DFT results

With rev-vdW-DF2, we obtain for InGa7Se7S (P3m1) (P = 1.5 GPa) an orientationally averaged effective hole mass (harmonic average) of 0.181 m_0.